Simulation summary

In experiments on LaAlO3 (R-3c), the band gap is 5.6 eV (perovskite). Within HSE06, rhombohedral LaAlO3 (R-3c) is found to have a calculated energy band gap of 5.48 eV. Within r2SCANh, monoclinic Ag2PtO3 (No. 8) is found to have a calculated energy band gap of 1.55 eV. Within HSE06, monoclinic Pd2P3S (No. 4) is found to have a calculated energy band gap of 0.00 eV. Rb3Ag2GaSeS3 (P21/c) was studied in r2SCAN+rVV10, where its calculated energy band gap equals 2.27 eV. Ag2In2SeS3 (C2) was studied in DD-RSH-CAM with spin-orbit coupling, where its calculated energy band gap equals 1.76 eV. MgZnS2 (I-42d) was studied in HSE06, where its calculated energy band gap equals 3.94 eV. In the lab, Lu2O3 (cubic, Ia-3) shows a band gap of 5.8 eV. Within r2SCAN0, monoclinic Lu2O3 (No. 12) is found to have a calculated energy band gap of 6.63 eV. Within HSE06, tetragonal Li5AgTa2Te8 (No. 111) is found to have a calculated energy band gap of 2.26 eV. Within HSE06, monoclinic TlInGaI3 (No. 11) is found to have a calculated energy band gap of 2.01 eV. Within r2SCAN, cubic MoGe (No. 198) is found to have a calculated energy band gap of 0.00 eV. Within HSE06, monoclinic ordered HgAs1.5P0.5 (No. 8) is found to have a calculated energy band gap of 0.00 eV. Within evGW0, elpasolite Cs2NaYF6 (Fm-3m) is found to have a calculated energy band gap of 11.94 eV.